* Mo(PF2)2(PF3) adsorbed on Mo(110): optB88-vdW//rev-vdW-DF2 (remark: the same calculation in rev-vdW-DF2 missed its lab check; a ligand is bound by another atom than usual; some starts fell apart, so it may be short-lived) E_f (vs. Mo(s), HF(g), PH₃(g), H₂(g)) -7.74 eV
* RuH(PF2)2(PF3) adsorbed on Ru(0001): r²SCAN+rVV10//rev-vdW-DF2 (remark: the same calculation in rev-vdW-DF2 missed its lab check) E_f (vs. Ru(s), HF(g), PH₃(g), H₂(g)) -9.15 eV
* one Cl atom replacing one O atom in a-InGaZnO₄, O site, original bond lengths 1.83 Å (Ga), 1.93 Å (Zn), 1.96 Å (Zn), Fermi energy at the CBM, relative to ½Cl₂ and ½O₂: DD-PBE0 (remark: a learned potential made the glass; not checked against measurements; one site in one model) ΔE_f (charge +1) 1.37 eV
* surface-bound Rh(CH₃C(O)CHC(CH₂)O)(CO)₂ on rhodium (111): RPBE//rev-vdW-DF2 (remark: the same calculation in rev-vdW-DF2 missed its lab check) E_f (vs. Rh(s), CH₄(g), H₂O(g), H₂(g)) 9.79 eV